Computed values

- ordered Li$_{2}$BeSn$_{0.75}$Ge$_{0.25}$ in No. 215: r2SCAN volume per atom 14.1 Å³ per atom